We ran PBEsol ΔSCF on r²SCAN+rVV10 geometries on a surface Ni atom (bonded to 4 Si, and to Cl of the adsorbate; 0.2 Å above the adsorbate-free surface's top heavy atom; one of 2 alike) beside intact adsorbed SiCl4 on pristine (010) facet of Pnma NiSi (smallest lattice constant b) (surface coverage 0.89 nm⁻²) (remark: its lab check passed, but had no case like this; the thin slab distorts; the surface is metastable, as it has a lower form; at best metastable, as a reacted form is lower) and found that its Ni 2p3/2 chemical shift referenced to the substrate's own Ni 2p3/2 line is -0.83 eV.